DFT results

r²SCAN gives a Zn atom (bonded to 5 O; 3.51 Å from the defect) at interstitial H (charge +1; as a hydroxyl; nearest metals Zn at 2.3 Å, Zn at 2.5 Å, In at 2.8 Å, In at 2.8 Å and In at 3.0 Å) in amorphous InZnO_x (In/Zn = 1/3) (remark: such values missed their lab check; a learned potential made the glass; includes a lasting rearrangement of the glass) a ⁶⁷Zn NQCC (C_Q) of 7.4 MHz and an asymmetry parameter η of the electric field gradient tensor of 0.84. HSE06 on r2SCAN geometries predicts that a Zn atom (bonded to 4 O; 3.96 Å from the defect) at an O vacancy (charge +2; the missing O was bonded to 2 Ga and 1 Zn; nearest metals Zn at 2.2 Å, Ga at 2.7 Å, Ga at 3.3 Å, Ga at 3.5 Å and Zn at 3.5 Å) in amorphous GaZnO_x (Ga/Zn = 2/1) (remark: such values missed their lab check; a learned potential made the glass; the sign means little, as η is near 1) has a ⁶⁷Zn NQCC (C_Q) of 29.7 MHz. HSE06 on r2SCAN geometries gives a Zn atom (bonded to 4 O; 2.61 Å from the defect) at an O vacancy (charge +2; the missing O was bonded to 2 In and 1 Zn; nearest metals In at 2.3 Å, Zn at 2.6 Å, Zn at 2.8 Å, In at 2.9 Å and Zn at 3.2 Å) in amorphous multicomponent oxide with In, Ga and Zn cations in a mole ratio of 2:1:2 (remark: such values missed their lab check; a learned potential made the glass; the sign means little, as η is near 1) a ⁶⁷Zn NQCC (C_Q) of -19.3 MHz. LAK on r2SCAN geometries gives a Zn atom (with a share of the trapped electrons; neighbours O at 1.98, 1.98 and 2.18 Å; nearest metal In at 2.58 Å; 1.77 Å from the defect) at an O vacancy (charge 0; the missing O was bonded to 3 In and 1 Zn; nearest metals Zn at 1.8 Å, In at 1.8 Å, In at 2.5 Å, In at 2.7 Å and Zn at 3.8 Å) in amorphous InZnO_x (In/Zn = 2/1) (remark: such values missed their lab check; a learned potential made the glass; the sign means little, as η is near 1) a ⁶⁷Zn NQCC (C_Q) of -18.6 MHz and an asymmetry parameter η of the electric field gradient tensor of 0.97. HSE06 on r2SCAN geometries gives a Zn atom (bonded to 4 O; 3.23 Å from the defect) at interstitial H (charge +1; as a hydroxyl; nearest metals Ga at 2.3 Å, Zn at 2.5 Å, In at 2.6 Å, Ga at 3.0 Å and In at 3.2 Å) in amorphous multicomponent oxide with In, Ga and Zn cations in a mole ratio of 2:3:1 (remark: such values missed their lab check; a learned potential made the glass; the sign means little, as η is near 1) a ⁶⁷Zn NQCC (C_Q) of -7.1 MHz. r²SCAN gives a Zn atom (bonded to 4 O; 3.93 Å from the defect) at an O vacancy with one H 2.4 Å away (charge -1; as H on metal; the missing O was bonded to 2 In, 1 Ga and 1 Zn; the metals nearest to the vacant site are In at 1.5 Å, In at 1.8 Å, Zn at 2.6 Å, Ga at 2.9 Å and Zn at 3.7 Å) in amorphous multicomponent oxide with In, Ga and Zn cations in a mole ratio of 5:1:3 (remark: such values missed their lab check; a learned potential made the glass; it may ionize in a larger cell; metals trap two of the electrons, and in HSE06 such forms are almost never as stable as charge +1) a ⁶⁷Zn NQCC (C_Q) of -18.4 MHz and an asymmetry parameter η of the electric field gradient tensor of 0.79. LAK on r2SCAN geometries predicts that a Zn atom (bonded to 4 O; 3.76 Å from the defect) at an O vacancy (charge +2; the missing O was bonded to 1 Ga and 2 Zn; nearest metals Zn at 1.9 Å, Ga at 2.4 Å, Zn at 2.4 Å, Ga at 2.7 Å and Zn at 2.8 Å) in amorphous Ga-Zn oxide (Ga:Zn = 1:1) (remark: such values missed their lab check; a learned potential made the glass; the sign means little, as η is near 1) has a ⁶⁷Zn NQCC (C_Q) of -20.7 MHz. LAK on r2SCAN geometries predicts that a Zn atom (bonded to 5 O; to 4 O without the defect; 2.96 Å from the defect) at an O vacancy with one H 4.0 Å away (charge -1; as H on metal; the missing O was bonded to 4 Zn; the metals nearest to the vacant site are In at 1.9 Å, Zn at 2.0 Å, Zn at 2.0 Å, Zn at 2.0 Å and In at 3.2 Å) in amorphous InZnO_x (In/Zn = 1/5) (remark: such values missed their lab check; a learned potential made the glass; it may ionize in a larger cell; metals trap two of the electrons, and in HSE06 such forms are almost never as stable as charge +1) has a ⁶⁷Zn NQCC (C_Q) of -16.1 MHz. HSE06 on r2SCAN geometries gives a Zn atom (bonded to 4 O at 1.93 to 2.00 Å) in amorphous multicomponent oxide with In, Ga and Zn cations in a mole ratio of 1:4:1 (pristine structure from quench run 4) (remark: such values missed their lab check; a learned potential made the glass) a ⁶⁷Zn NQCC (C_Q) of -19.6 MHz. LAK on r2SCAN geometries gives a Zn atom (bonded to 3 O; to 4 O without the defect; 2.63 Å from the defect) at an O vacancy (charge +2; the missing O was bonded to 1 Ga and 3 Zn; nearest metals Zn at 2.4 Å, Zn at 2.5 Å, Zn at 2.6 Å, Ga at 2.7 Å and In at 3.1 Å) in amorphous In-Ga-Zn oxide (In:Ga:Zn = 3:2:1) (remark: such values missed their lab check; a learned potential made the glass) a ⁶⁷Zn NQCC (C_Q) of 59.0 MHz. LAK on r2SCAN geometries predicts that a Zn atom (bonded to 4 O; 2.74 Å from the defect) at interstitial H (charge -1; as H on metal; nearest metals Zn at 1.6 Å, Zn at 1.9 Å, Zn at 2.7 Å, Ga at 2.9 Å and Zn at 3.3 Å) in amorphous multicomponent oxide with In, Ga and Zn cations in a mole ratio of 1:3:6 (remark: such values missed their lab check; a learned potential made the glass; usually not the lowest form at this charge; includes a lasting rearrangement of the glass) has a ⁶⁷Zn NQCC (C_Q) of 19.2 MHz. r²SCAN gives a Zn atom (bonded to 4 O; 2.45 Å from the defect) at interstitial H (charge -1; as a hydroxyl; nearest metals Zn at 2.4 Å, Zn at 2.5 Å, Zn at 2.6 Å, Zn at 2.6 Å and Ga at 3.2 Å) in amorphous GaZnO_x (Ga/Zn = 1/2) (remark: such values missed their lab check; a learned potential made the glass; metals trap two of the electrons, and in HSE06 such forms are almost never as stable as charge +1; includes a lasting rearrangement of the glass) a ⁶⁷Zn NQCC (C_Q) of -24.4 MHz and an asymmetry parameter η of the electric field gradient tensor of 0.72. r²SCAN gives a Zn atom (bonded to 4 O; 3.66 Å from the defect) at an O vacancy holding one H (charge -1; as H on metal; the missing O was bonded to 2 Ga and 1 Zn; nearest metals Ga at 1.5 Å, Ga at 1.6 Å, Zn at 2.0 Å, Ga at 3.5 Å and Zn at 3.5 Å) in amorphous multicomponent oxide with In, Ga and Zn cations in a mole ratio of 1:3:2 (remark: such values missed their lab check; a learned potential made the glass; metals trap two of the electrons, and in HSE06 such forms are almost never as stable as charge +1) a ⁶⁷Zn NQCC (C_Q) of -25.8 MHz and an asymmetry parameter η of the electric field gradient tensor of 0.07. LAK on r2SCAN geometries gives a Zn atom (bonded to 5 O; 2.62 Å from the defect) at interstitial H (charge +1; as a hydroxyl; nearest metals Ga at 2.4 Å, Zn at 2.6 Å, Zn at 2.7 Å, In at 2.7 Å and Ga at 3.0 Å) in amorphous In-Ga-Zn oxide (In:Ga:Zn = 2:1:3) (remark: such values missed their lab check; a learned potential made the glass; the sign means little, as η is near 1) a ⁶⁷Zn NQCC (C_Q) of 22.3 MHz. LAK on r2SCAN geometries gives a Zn atom (neighbours O at 1.93, 1.97 and 2.20 Å; H at 1.59 Å; nearest metal Zn at 2.78 Å; 1.59 Å from the defect) at an O vacancy with one H 2.2 Å away (charge -1; as H on metal; the missing O was bonded to 2 In and 1 Zn; the metals nearest to the vacant site are In at 1.6 Å, In at 1.8 Å, Zn at 2.3 Å, In at 3.2 Å and In at 3.3 Å) in amorphous InZnO_x (In/Zn = 1/1) (remark: such values missed their lab check; a learned potential made the glass; the structure isn't a minimum in HSE06; it may ionize in a larger cell; metals trap two of the electrons, and in HSE06 such forms are almost never as stable as charge +1) a ⁶⁷Zn NQCC (C_Q) of 34.0 MHz and an asymmetry parameter η of the electric field gradient tensor of 0.48. r²SCAN gives a Zn atom (neighbours O at 1.91, 1.96 and 2.11 Å; H at 1.56 Å; nearest metal Ga at 2.88 Å; 1.56 Å from the defect) at an O vacancy holding one H (charge -1; as H on metal; the missing O was bonded to 1 In, 1 Ga and 1 Zn; nearest metals Ga at 1.6 Å, In at 1.9 Å, Zn at 1.9 Å, Ga at 3.2 Å and In at 3.5 Å) in amorphous InGaZnO4 (cooled at 3 K/ps) (remark: such values missed their lab check; a learned potential made the glass; metals trap two of the electrons, and in HSE06 such forms are almost never as stable as charge +1; includes a lasting rearrangement of the glass; the sign means little, as η is near 1) a ⁶⁷Zn NQCC (C_Q) of -30.1 MHz and an asymmetry parameter η of the electric field gradient tensor of 0.96.